Calculated properties

- Hf3TiSe8 (P-3m1): PET-OMAD-S (machine-learned potential) (remark: doubtful: it includes the strain energy of another functional's geometry) energy relative to the composition-weighted average of HfSe2 and TiSe2 in their P-3m1 forms 13.06 meV atom⁻¹
- HfTi3Se8 (P-3m1): PET-OMAD-S (machine-learned potential) (remark: doubtful: it includes the strain energy of another functional's geometry) energy relative to the composition-weighted average of HfSe2 and TiSe2 in their P-3m1 forms 13.50 meV atom⁻¹